- Sc₂In₂AlN₅ (space group #8): PBE mean electron mass 0.57 electron masses
- Ba₂TiSnO₆ (space group #225): PBE (remark: doubtful) mean electron mass 0.47 electron masses